Calculated properties

Fe2B7 (Pbam), neutral Fe vacancy, site 4g at 0.11 0.97 0, Fe-rich / r²SCAN / defect formation energy: 1.40 eV
BaSr2O3 (Immm), F_O defect, 2d position, fractional coordinates 0.5, 0, 0.5 / HSE / transition level above valence band (+1/0): 3.92 eV / transition level below conduction band (+1/0): 0.00 eV
Ca3Fe2O5Br2 (I4/mmm) / r²SCAN+U+rVV10 / exfoliation energy: 18.4 meV/Å² / exfoliation energy: 23 meV/atom / layer ionisation energy: 6.52 eV / layer electron affinity: 3.86 eV
CaSb2 (P21/m), (001) surface, ending in Ca over Sb / r²SCAN+rVV10 / work function: 3.87 eV
KEuPdO3 (001) (C2/m), outermost layer K, subsurface O, from the bulk band edges / HSE / ionization energy: 3.11 eV
ordered Zr0.5Ti0.5O2 (P2/c), Al_Ti defect / r²SCAN with HSE06 band edges / transition level above valence band (+1/0): 0.87 eV / transition level below conduction band (+1/0): 3.87 eV / transition level above valence band (0/-1): 1.00 eV / transition level below conduction band (0/-1): 3.75 eV
YAgTe2 (P3m1), (10-12) surface, ending in AgTe over Y, from the bulk band edges / HSE / electron affinity: 3.69 eV
LaNiO3 (Pnma), (100) surface, ending in O over LaNiO / r²SCAN / surface energy: 1.38 J/m2
InSbSe (Cm), Br on Se's site, site 2a at 0.89 0 0.22 / r²SCAN+rVV10 with HSE06 band edges / transition level above valence band (+1/-1): 1.29 eV / transition level below conduction band (+1/-1): 0.22 eV
α-SnO, H_i defect / HSE / net spin moment (charge +1): 0 μB
Al5C3N (10-12) (P63/mmc), outermost layer half a layer of Al, subsurface Al, half a layer of N, C, half a layer of Al and Al, from the bulk band edges / HSE / ionization energy: 4.20 eV
Bi6SeO12 (R-3), Va_O defect, site (0.04, 0.16, 0.89), multiplicity 18, Wyckoff letter f / DD-RSH-CAM (remark: further charges may be stable) / transition level above valence band (+2/0): 1.78 eV / transition level below conduction band (+2/0): 1.83 eV
MoS2, Fe migration by the interstitial mechanism, bulk 2H, charge 0, unpaired electrons: 2 / r²SCAN (remark: By the program's test, r2SCAN's top is a crossing of two electronic states, and not a smooth saddle; In r2SCAN, at the highest saddle, 1.0 electrons are in levels that lie above the host's conduction edge or under 0.15 eV below it, so they may be the host's, and the defect may not hold this charge there; this method missed its lab check) / migration barrier (within the (0 0 1) plane): 0.63 eV
BaIn2As2 (P2/m), (001) surface, ending in In over As, from the bulk band edges / r²SCAN+rVV10 / electron affinity: 2.96 eV
Nb0.75Hf2.25Si2 (P4/mbm), random substitutional alloy / r²SCAN / volume: 17.3 Å³/atom
BiCuW2O8 (P-1), O_i defect / HSE (remark: further charges may be stable) / transition level above valence band (-1/-2): 0.79 eV / transition level below conduction band (-1/-2): 1.56 eV
pyroxene NaGe2VO6 (110), outermost layer O, subsurface VO / r²SCAN+U / surface energy: 0.87 J/m2
ordered InSb0.5As0.5 (P-4m2), isolated Pt solute atom / r²SCAN+rVV10 (remark: it replaces Sb; with a chemical potential of -0.4 eV for the replaced atom) / heat of solution from its element: 0.74 eV
monoclinic MgWO4, Mg_W defect / r²SCAN with HSE06 band edges / unpaired electrons (charge +4): 0.00 / unpaired electrons (charge +3): 1 / unpaired electrons (charge +1): 1 / unpaired electrons (charge 0): 0.00 / unpaired electrons (charge -1): 1 / unpaired electrons (charge -2): 2
YMgInS4 (Imma), Va_S defect, 8h site at (0, 0.02, 0.25) / HSE (remark: further charges may be stable) / transition level above valence band (+2/0): 1.53 eV / transition level below conduction band (+2/0): 0.19 eV
MgSc2S4 (Fd-3m), Mg_i defect, at the defect's most favorable μ limit / r²SCAN with HSE06 band edges (remark: further charges may be stable) / formation energy with Fermi level in mid gap: -0.19 eV
Sr2ZnP2 (Ibam), Zn on Sr's site / r²SCAN+rVV10 with HSE06 band edges (remark: further charges may be stable) / zero phonon line (hole capture at charge -2): 0.86 eV / relaxation energy (hole capture at charge -2): 0.31 eV / mean phonon energy (hole capture at charge -2): 23 meV / lower bound on the Huang Rhys factor (hole capture at charge -2): 13.3 / classical barrier to nonradiative capture (hole capture at charge -2): 0.24 eV / emission peak if radiative (hole capture at charge -2): 0.55 eV
Rb2Na3ReO6 (C2/m), interstitial Na / HSE (remark: further charges may be stable) / transition level above valence band (+1/0): 2.90 eV / transition level below conduction band (+1/0): 0.64 eV
Ta4AlC3 (P63/mmc), (10-11) surface, ending in C (out of TaC) over C, C, Ta, Ta (out of TaC) and Ta / r²SCAN / work function: 5.07 eV